Computed values

HSE06 run on YSeO3F [P-1] finished: computed band gap = 5.53 eV
N12 run on Zn3P2O8 [P-1], uniaxially strained by -2.25% along [010], zero transverse strain finished: computed band gap = 3.86 eV
GW (G₀W₀@PBEsol) run on rock salt RbF [Fm-3m], ε_[110] = -2%, uniaxial finished: computed band gap = 9.09 eV; vs experiment: unstrained RbF (NaCl structure, Fm-3m): band gap = 10.3 eV
HSE06 run on GeH4 [Pmma] finished: computed band gap = 0.00 eV
B3LYP run on ZrSn2O4 [P42/mbc], fixed Sn2TiO4 cell finished: computed band gap = 2.94 eV
HSE12 run on CoHf5 [Cmmm], fixed Nb5Co cell finished: computed band gap = 0.00 eV
vdW-DF3-opt1 run on Sn2TaS3Se3 [P3m1], fixed TaPt2S3Se3 cell finished: computed band gap = 0.00 eV
WC run on CoFe2Ge [F-43m], -1% (110) biaxial strain finished: computed band gap = 0.00 eV
B1WC run on ordered Si0.5Sn0.5 [P3m1], -2.25% (0001) biaxial strain finished: computed band gap = 1.09 eV
GW (G₀W₀@r2SCAN) run on MgCa2O3 [P-3m1] finished: computed band gap = 6.70 eV
HSE06+D3 run on C2N2Te [Cmce] finished: computed band gap = 4.27 eV
HSE06 run on NiPtCo6 [C2/m] finished: computed band gap = 0.00 eV